Relaxed structures from a DFT study of Si2Cl6 adsorbed on bare GaAs(110)

They can include metastable forms and reference structures, such as a clean host or a free molecule. Learned potentials proposed many of the starting structures, and made any amorphous part.

A slab (As30Cl6Ga30Si2), relaxed in r2SCAN+rVV10 with the first 24 atoms held:
68
Lattice="11.9803 0 0 0 11.2952 0 0 0 29" pbc="T T F"
As 1.997 1.584 5
As 5.99 1.583 5.001
As 9.984 1.584 5
As 1.997 7.231 5
As 5.99 7.231 5
As 9.984 7.231 5
Ga 0 0.397 5.671
Ga 3.993 0.396 5.671
Ga 7.987 0.396 5.671
Ga 0 6.044 5.671
Ga 3.993 6.044 5.671
Ga 7.987 6.044 5.671
Ga 1.996 2.787 7.159
Ga 5.99 2.787 7.159
Ga 9.984 2.787 7.159
As 0 4.211 7.239
As 3.993 4.21 7.239
As 7.987 4.21 7.239
Ga 1.997 8.434 7.158
Ga 5.99 8.434 7.159
Ga 9.984 8.434 7.158
As 0 9.858 7.238
As 3.994 9.858 7.238
As 7.987 9.858 7.238
Ga 3.988 0.003 9.227
Ga 7.991 0.003 9.228
As 1.994 1.437 9.233
As 5.989 1.433 9.232
As 9.985 1.437 9.234
Ga -0.001 5.639 9.235
Ga 3.993 5.642 9.235
Ga 7.986 5.642 9.236
As 1.994 7.073 9.229
As 5.989 7.078 9.229
As 9.984 7.073 9.23
Ga -0.001 11.293 9.233
As 3.994 4.22 11.235
As 7.983 4.219 11.236
As 11.979 4.211 11.237
As 3.982 9.85 11.207
As 11.979 9.847 11.221
As 7.995 9.85 11.208
Ga 1.998 2.791 11.308
Ga 5.988 2.795 11.299
Ga 9.978 2.791 11.31
Ga 1.992 8.421 11.303
Ga 5.989 8.445 11.29
Ga 9.985 8.421 11.303
Ga 3.968 0.372 12.783
Ga 8.007 0.372 12.784
Ga 11.978 0.387 12.783
Ga 4.007 6.045 12.824
Ga 7.97 6.045 12.824
Ga 11.979 6.046 12.806
As 5.987 1.529 13.419
As 5.989 7.281 13.446
As 1.988 1.575 13.464
As 9.987 1.574 13.466
As 1.997 7.235 13.47
As 9.98 7.234 13.471
Cl 4.257 4.203 15.264
Cl 7.687 4.191 15.281
Si 5.965 3.842 16.343
Cl 4.264 0.644 16.639
Cl 7.615 0.615 16.653
Si 5.946 1.642 17.198
Cl 5.96 5.164 17.888
Cl 5.937 1.788 19.229

A slab (As30Cl6Ga30Si2), relaxed in r2SCAN+rVV10 with the first 24 atoms held:
68
Lattice="11.9803 0 0 0 11.2952 0 0 0 29" pbc="T T F"
As 1.997 1.584 5
As 5.99 1.583 5.001
As 9.984 1.584 5
As 1.997 7.231 5
As 5.99 7.231 5
As 9.984 7.231 5
Ga 0 0.397 5.671
Ga 3.993 0.396 5.671
Ga 7.987 0.396 5.671
Ga 0 6.044 5.671
Ga 3.993 6.044 5.671
Ga 7.987 6.044 5.671
Ga 1.996 2.787 7.159
Ga 5.99 2.787 7.159
Ga 9.984 2.787 7.159
As 0 4.211 7.239
As 3.993 4.21 7.239
As 7.987 4.21 7.239
Ga 1.997 8.434 7.158
Ga 5.99 8.434 7.159
Ga 9.984 8.434 7.158
As 0 9.858 7.238
As 3.994 9.858 7.238
As 7.987 9.858 7.238
As 1.998 1.426 9.229
As 5.989 1.426 9.229
As 9.984 1.43 9.229
Ga 0.004 5.649 9.23
Ga 3.993 5.643 9.235
Ga 7.982 5.649 9.23
As 1.999 7.083 9.233
As 5.988 7.083 9.233
As 9.983 7.079 9.23
Ga 0 11.29 9.235
Ga 3.993 11.287 9.234
Ga 7.987 11.291 9.234
As 0.009 4.199 11.211
As 3.993 4.197 11.223
As 7.978 4.199 11.211
As 0 9.867 11.234
As 3.993 9.859 11.235
As 7.987 9.867 11.234
Ga 1.999 2.771 11.305
Ga 5.987 2.771 11.305
Ga 9.983 2.792 11.296
Ga 1.994 8.438 11.307
Ga 5.992 8.438 11.307
Ga 9.983 8.448 11.291
Ga 3.993 0.397 12.806
Ga 8.001 0.393 12.825
Ga 11.966 0.393 12.825
Ga 0.025 6.021 12.783
Ga 3.993 6.034 12.781
Ga 7.962 6.021 12.782
As 9.983 7.181 13.403
As 1.995 1.584 13.473
As 5.991 1.584 13.473
As 9.983 1.624 13.454
As 2.004 7.224 13.463
As 5.982 7.223 13.463
Cl 8.271 9.791 15.317
Cl 11.69 9.796 15.322
Si 9.98 9.344 16.361
Cl 8.311 6.096 16.506
Cl 11.663 6.109 16.512
Si 9.982 7.097 17.098
Cl 9.975 10.548 18.003
Cl 9.977 7.133 19.135

A slab (As30Cl6Ga30Si2), relaxed in r2SCAN+rVV10 with the first 24 atoms held:
68
Lattice="11.9803 0 0 0 11.2952 0 0 0 29" pbc="T T F"
As 1.997 1.584 5
As 5.99 1.583 5.001
As 9.984 1.584 5
As 1.997 7.231 5
As 5.99 7.231 5
As 9.984 7.231 5
Ga 0 0.397 5.671
Ga 3.993 0.396 5.671
Ga 7.987 0.396 5.671
Ga 0 6.044 5.671
Ga 3.993 6.044 5.671
Ga 7.987 6.044 5.671
Ga 1.996 2.787 7.159
Ga 5.99 2.787 7.159
Ga 9.984 2.787 7.159
As 0 4.211 7.239
As 3.993 4.21 7.239
As 7.987 4.21 7.239
Ga 1.997 8.434 7.158
Ga 5.99 8.434 7.159
Ga 9.984 8.434 7.158
As 0 9.858 7.238
As 3.994 9.858 7.238
As 7.987 9.858 7.238
As 1.996 1.425 9.228
As 5.99 1.426 9.227
As 9.984 1.425 9.229
Ga 3.992 5.65 9.229
Ga 7.988 5.65 9.229
Ga -0.001 5.651 9.229
As 1.996 7.085 9.232
As 5.99 7.083 9.235
As 9.983 7.085 9.232
Ga -0.001 11.287 9.235
Ga 3.993 11.287 9.238
Ga 7.986 11.286 9.238
As -0.001 4.208 11.214
As 3.986 4.201 11.21
As 7.992 4.201 11.21
As -0.001 9.858 11.237
As 3.995 9.863 11.239
As 7.984 9.863 11.241
Ga 1.99 2.781 11.295
Ga 5.989 2.792 11.287
Ga 9.989 2.781 11.296
Ga 1.999 8.438 11.307
Ga 5.989 8.434 11.314
Ga 9.979 8.438 11.307
Ga 3.991 0.386 12.838
Ga 7.986 0.386 12.839
Ga 11.979 0.404 12.798
Ga 3.988 6.025 12.778
Ga 7.991 6.025 12.778
Ga 11.979 6.036 12.783
As 5.988 1.615 13.44
As 1.989 1.601 13.459
As 9.989 1.6 13.46
As 1.996 7.217 13.459
As 5.989 7.194 13.456
As 9.982 7.217 13.459
Cl 4.063 9.923 15.268
Cl 7.909 9.929 15.278
Cl 7.879 1.582 16.848
Cl 4.066 1.565 16.856
Si 4.799 10.973 16.873
Si 7.161 10.984 16.875
Cl 4.156 10.012 18.544
Cl 7.809 10.04 18.554

A slab (As30Cl6Ga30Si2), relaxed in r2SCAN+rVV10 with the first 24 atoms held:
68
Lattice="11.9803 0 0 0 11.2952 0 0 0 29" pbc="T T F"
As 1.997 1.584 5
As 5.99 1.583 5.001
As 9.984 1.584 5
As 1.997 7.231 5
As 5.99 7.231 5
As 9.984 7.231 5
Ga 0 0.397 5.671
Ga 3.993 0.396 5.671
Ga 7.987 0.396 5.671
Ga 0 6.044 5.671
Ga 3.993 6.044 5.671
Ga 7.987 6.044 5.671
Ga 1.996 2.787 7.159
Ga 5.99 2.787 7.159
Ga 9.984 2.787 7.159
As 0 4.211 7.239
As 3.993 4.21 7.239
As 7.987 4.21 7.239
Ga 1.997 8.434 7.158
Ga 5.99 8.434 7.159
Ga 9.984 8.434 7.158
As 0 9.858 7.238
As 3.994 9.858 7.238
As 7.987 9.858 7.238
As 2.003 1.412 9.214
As 5.994 1.426 9.227
As 9.979 1.42 9.228
Ga 7.982 5.637 9.231
Ga 4 5.659 9.229
Ga 11.973 5.667 9.219
As 1.999 7.09 9.242
As 5.997 7.082 9.228
As 9.969 7.078 9.223
Ga 7.984 11.277 9.244
Ga 11.972 11.285 9.239
Ga 4.013 11.278 9.252
Ga 1.997 2.921 11.151
As 4.031 4.237 11.234
As 7.976 4.2 11.217
As 11.944 4.233 11.199
As 7.982 9.846 11.246
As 11.974 9.803 11.205
As 4.01 9.879 11.247
Ga 5.993 2.748 11.31
Ga 9.968 2.779 11.287
Ga 2.041 8.427 11.339
Ga 5.976 8.422 11.309
Ga 9.968 8.396 11.313
Ga 11.795 0.24 12.846
Ga 7.949 0.389 12.814
Ga 0.025 6.014 12.825
Ga 7.988 6.026 12.794
Ga 4.008 6.062 12.826
As 2.008 1.341 13.039
Ga 4.193 0.044 13.198
As 6.009 1.627 13.482
As 9.933 1.606 13.462
As 2.002 7.229 13.492
As 6.014 7.234 13.48
As 9.992 7.201 13.474
Si 1.665 2.308 15.116
Cl 0.383 3.939 15.122
Cl 3.91 10.198 15.052
Cl 0.161 10.306 15.327
Cl 3.412 2.933 15.971
Si 0.656 0.667 16.5
Cl 10.911 1.347 17.331
Cl 1.895 0.021 17.962
